First-principles data

NaMoO2 (space group P-1) was studied in HSE06, where its N(E) within ~0.4 eV of EF equals 0.000 states/eV per atom.

Within PBEsol, Sc5RuPd4 (space group P4/mmm) is found to have a N(E) within ~0.4 eV of EF of 0.582 states/eV per atom.

Within r2SCAN, a (001)-oriented surface of alpha-NaVO3 (space group C2/c) (11.1-Å-thick slab) is found to have an E_vac − E_VBM of 7.13 eV.

Within HSE06, a (010)-oriented surface of BaAgBiSe3 (space group P21/m) (8.5-Å-thick slab) is found to have an average nearest-neighbour interatomic distance of 2.764 Å, a distance between the top and bottom atomic planes of the slab of 7.816 Å and a shortest interatomic distance of 2.573 Å.

A slab model of the (110) surface of MgAuIn (around 9 angstroms thick, outermost gold swapped out for mercury) was studied in HSE06, where its N(E) within ~0.2 eV of EF equals 0.421 states/eV per atom.

Pt substituting for Sc in rock-salt ScSe (space group Fm-3m) (1 in 16) was studied in r2SCAN, where its a equals 5.500 Å, its average distance from the dopant site to its 6 nearest neighbors equals 2.583 Å and its per-atom volume change ΔV/V0 equals 2.140 %.

Within r2SCAN, a (100)-oriented surface of HfCoGe (space group Pnma) (6.4-Å-thick slab) is found to have a N(E) within ~0.2 eV of EF of 0.677 states/eV per atom.

Within HSE06, a neutral nickel-site vacancy (6-fold site) in Ti6Ni7 (space group R-3m) (52-atom simulation cell) is found to have a N(E) within ~0.4 eV of EF of 0.740 states/eV per atom.

A (100)-oriented surface of LaZn4 (space group Cmcm) (6.2-Å-thick slab) was studied in r2SCAN, where its average nearest-neighbour interatomic distance equals 2.617 Å, its distance between the top and bottom atomic planes of the slab equals 5.575 Å and its shortest interatomic distance equals 2.431 Å.

Zinc substituting for arsenic in Ag3AsO4 (space group P-43n) (1 out of 4) was studied in AM05, where its N(E) within ~0.4 eV of EF equals 0.495 states/eV per atom.

Neutral antisite indium on the gallium sublattice (site 1 of 5) in InGa7P2As6 (space group Cmm2) (pure-element reservoirs, 32-atom supercell) was studied in AM05 (remark: doubtful: it includes the strain energy of another functional's geometry), where its E_form equals 0.34 eV.

Within HISS, Ti substituting for V (site 2 of 2) in V3Mo8 (space group C2/m) (1 in 9) is found to have a N(E) within ~0.4 eV of EF of 0.430 states/eV per atom.

Within MACE-MPA-0 (machine-learned potential), ZrNbW2N4 (space group P-6m2) (remark: doubtful: it relaxed to a cell whose proportions differ from the given one's by over 8%) is found to have a mean atomic volume of 10.8 A^3/atom.

MoRu2Si (space group P4/mmm) was studied in r²SCAN-L (remark: doubtful: it includes the strain energy of another functional's geometry), where its formation energy per atom equals -0.29 eV atom⁻¹.

Within LDA, Cd12Hg4PS15 (space group Imm2) is found to have a calculated max. energy gap near EF of 0.260 eV and a calculated gap between the highest occupied and lowest unoccupied levels of 0.000 eV.

Lutetium substituting for hafnium (next to 4 S, 1 Se and 1 Te) in Hf5S6Se2Te2 (space group Cm) (1 out of 10) was studied in r²SCAN+rVV10 (remark: doubtful: it includes the strain energy of another functional's geometry), where its substitution energy equals -0.54 eV.

Ta10Ge7 (space group P-31m) was studied in PBEsol, where its calculated energy gap equals 0.00 eV.

Silicon substituting for carbon (site 1 of 2) in Hf4C3O (space group Cmmm) (1 out of 12) was studied in r2SCAN, where its N(E) within ~0.4 eV of EF equals 0.221 states/eV per atom.

A (010)-oriented surface of KAuCdS2 (space group P2/c) (5.3-Å-thick slab) was studied in HISS, where its calculated energy gap equals 3.39 eV.

NaICl2 (space group R-3m) was studied in GW (G0W0@HSE06), where its calculated max. energy gap near EF equals 4.543 eV and its calculated gap between the highest occupied and lowest unoccupied levels equals 4.543 eV.

Ga2GeTe (space group I-42d) was studied in PBEsol, where its elastic tensor component C33 equals 81.40 GPa, its elastic tensor component C44 equals 38.10 GPa, its polycrystalline Poisson's ratio ν (Hill average) equals 0.255, its longitudinal wave velocity of the polycrystalline aggregate equals 4.135 km/s, its transverse acoustic velocity vT in polycrystalline form equals 2.372 km/s and its elastic Debye temperature θD equals 263.9 K.

Within PBEsol, nitrogen substituting for oxygen (next to 1 Al, 1 Cu and 2 In) in Cu2InAlO4 (space group P2/m) (1 out of 16) is found to have a substitution energy of 3.84 eV.

Within PBEsol, lithium substituting for cadmium in CdHgSeTe (space group R3m) (doped with 25% lithium) is found to have a calculated gap between the highest occupied and lowest unoccupied levels of 0.000 eV.

A (110)-oriented surface of Zr3AlN (space group Cmcm) (9.6-Å-thick slab) was studied in PBEsol, where its E_surf equals 2.26 J/m^2.